DFT results

| Crystal | Space group | Case | Theory | Result |
|---|---|---|---|---|
| MoWN4 | P-6m2 | +1% biaxial strain in the (11-20) plane | hybrid DFT (HSE06) | a-axis length 2.911 Å; lattice constant c 15.61 Å; D_calc 9.822 g/cm³; average nearest-neighbor distance ⟨d_NN⟩ 1.632 Å; shortest center-to-vertex distance in the W coordination polyhedron 2.084 Å; distance from W to its farthest first-shell neighbor 2.100 Å |
| ZnBe4S2Se3 | I-4m2, tetragonal | - | DFT (r2SCAN) | average volume per atom 17.1 Å³/atom |